K2 Nb1 O6 Ta1 (Pmm2, orthorhombic) by PBEsol → heat of formation -2.70 eV/atom
Cu1 O6 W1 Zr1 (P42nm, tetragonal) by PBEsol → heat of formation -2.18 eV/atom